Computed values

Within HSE06 hybrid DFT, the Al–vacancy complex (AlSi–VO) in zircon-type hafnium orthosilicate (most favourable atomic arrangement for each defect charge) (remark: the pair may not be bound; the supercell may bias an open shell's anisotropy; not checked against measurements) is found to have a transition level above the valence band top at a hydrostatic volume change of -1.5% (0/-1) of 4.146 eV, a transition level above the valence band top at a hydrostatic volume change of +1.5% (0/-1) of 4.176 eV, a transition level above the valence band top at -2% biaxial strain in the (001) plane (0/-1) of 4.133 eV, a transition level above the valence band top at +2% biaxial strain in the (001) plane (0/-1) of 4.183 eV, a transition level above the valence band top at -1% strain under uniaxial stress along [100] in the most favourable orientation (0/-1) of 4.145 eV and a transition level above the valence band top at +1% strain under uniaxial stress along [100] in the most favourable orientation (0/-1) of 4.167 eV.
The Ga–Sc complex (GaSi–ScSi) in 4H-silicon carbide (most favourable atomic arrangement for each defect charge) was studied in HSE06 hybrid DFT (remark: the pair may not be bound; its two charges lie on unlike sites or axes; not checked against measurements), where its transition level above the valence band top at a hydrostatic volume change of -1.5% (-1/-2) equals 1.268 eV, its transition level above the valence band top at a hydrostatic volume change of +1.5% (-1/-2) equals 1.217 eV, its transition level above the valence band top at -2% biaxial strain in the (001) plane (-1/-2) equals 1.195 eV, its transition level above the valence band top at +2% biaxial strain in the (001) plane (-1/-2) equals 1.123 eV, its transition level above the valence band top at -1% strain under uniaxial stress along [100] in the most favourable orientation (-1/-2) equals 1.185 eV and its transition level above the valence band top at +1% strain under uniaxial stress along [100] in the most favourable orientation (-1/-2) equals 1.203 eV.
Within HSE06 hybrid DFT, Ga on Si's site next to interstitial Ni in diamond cubic Si (Fd-3m) (in its lowest form at each charge) is found to have a transition level above the valence band top at a hydrostatic volume change of -1.5% (0/-1) of 0.630 eV, a transition level above the valence band top at a hydrostatic volume change of +1.5% (0/-1) of 0.695 eV, a transition level above the valence band top at -2% biaxial strain in the (001) plane in the most favourable orientation (0/-1) of 0.560 eV, a transition level above the valence band top at +2% biaxial strain in the (001) plane in the most favourable orientation (0/-1) of 0.568 eV, a transition level above the valence band top at -1% strain under uniaxial stress along [110] in the most favourable orientation (0/-1) of 0.610 eV and a transition level above the valence band top at +1% strain under uniaxial stress along [110] in the most favourable orientation (0/-1) of 0.647 eV.
Within HSE06 hybrid DFT, the Ba–vacancy complex (BaHf–VO) in m-hafnium dioxide (most favourable atomic arrangement for each defect charge) (remark: the supercell may bias an open shell's anisotropy; not checked against measurements) is found to have a transition level above the valence band top at a hydrostatic volume change of -1.5% (-1/-2) of 5.218 eV, a transition level above the valence band top at a hydrostatic volume change of +1.5% (-1/-2) of 5.113 eV, a transition level above the valence band top at -2% biaxial strain in the (001) plane (-1/-2) of 5.356 eV, a transition level above the valence band top at +2% biaxial strain in the (001) plane (-1/-2) of 5.005 eV, a transition level above the valence band top at -1% strain under uniaxial stress along [100] (-1/-2) of 5.219 eV and a transition level above the valence band top at +1% strain under uniaxial stress along [100] (-1/-2) of 5.098 eV.